First-principles data

According to DFT (LDA), Cd3STe2 in Imm2, no. 44 (-3% biaxial strain in (001), no Poisson relaxation) has a me* of 0.07 m_e.

According to DFT-r2SCAN, Na2NiO2 in Immm, no. 71 (-1% (100) biaxial strain) has a me* of 1.34 m_e.

According to BLYP, BaSrHfS4 in Cmmm (+0.5% biaxial strain in the (001) plane) (remark: doubtful) has a me* of 0.26 m_e.

According to SCC-DFTB+LJ (tight binding), C8H6S2 in P21/c, no. 14 ([001] axis strained by +1.5%, remaining dimensions unchanged) has a me* of 7.73 m_e.

At the DFT-PBEsol level, Na2ZnSiTe4 in I-4, no. 82 (remark: doubtful: it relaxed to a cell whose proportions differ from the given one's by over 8%) shows a me* of 1.42 m_e.

At the DFT (LDA) level, C7H5Cl2NO2 in P-1, no. 2 (remark: doubtful) shows a me* of 3.72 m_e.

According to HLE17, InVO4-V (+2.4% (001) biaxial strain) has a me* of 2.23 m_e.

At the AM05 level, Rb4WO5 in I4, no. 79 (in the unit cell of Cs4WO5) shows a me* of 0.59 m_e.

At the DFT-r2SCAN level, Mg8SeTe7 in Pmm2, no. 25 shows a me* of 0.23 m_e.

According to HSE06+D3(BJ), C6H5BrN2 in P-1 (remark: doubtful: the cell isn't fully relaxed) has a me* of 8.10 m_e.

At the DFT-r2SCAN level, a sheet of LaI3 shows a me* of 1.50 m_e.

According to rMS-RPBEl, Rb3CsAg2Bi2 in Pm, no. 6 has a me* of 0.20 m_e.

At the DFT-r2SCAN level, Ag3AsO3 in R3c, no. 161 shows a me* of 1.01 m_e.

At the HSE06+D3 level, C28H10F8Se4 in P21/c (on the lattice of C28H10F8S4) (remark: doubtful) shows a me* of 3.11 m_e.

At the DFT-r2SCAN level, 2H-YCuO2 (-1.2% (10-10) biaxial strain) shows a me* of 0.75 m_e.

According to GAM, HfGe2SiO8 in Pmmn has a me* of 0.32 m_e.

At the DFT-PBEsol level, Rb4CuAu3O8 in Cm shows a me* of 2.39 m_e.

According to DFT-r2SCAN, MgPbSnS3 in P3m1, no. 156 has a me* of 0.31 m_e.

At the PBEsol+D3(BJ) level, Mg2InSbO6 in R3, no. 146 shows a me* of 0.30 m_e.

According to DFT (LDA), Cd2PbSe2Te in P3m1, no. 156 has a me* of 0.16 m_e.

According to LAK, MgCdZn2Te4 in Amm2 has a me* of 0.13 m_e.

At the DFT (LDA) level, SrZn2O3 in Immm shows a me* of 0.27 m_e.

At the DFT-PBEsol level, NaCdPS4 in I-4, no. 82 shows a me* of 0.41 m_e.

At the DFT-HSE06 level, Lu2CN2O2 in P63/mmc (on the lattice of In2CN2O2) shows a me* of 0.65 m_e.